Simulation summary

Formula & Space group & Case & Theory & Frequency of the lowest Γ-point optical mode (negative values denote imaginary frequencies) [1/cm] \\
\hline
CsSrH₂F & P4/mmm & under 1 GPa pressure & BEEF-vdW & 63.07 \\
intermetallic Sc₃Zn₂Ga & P3̄m1 & ε_biax = +1.6% in the (0001) plane, all other strains zero & PET-OMat-S (machine-learned potential) & 98.34 \\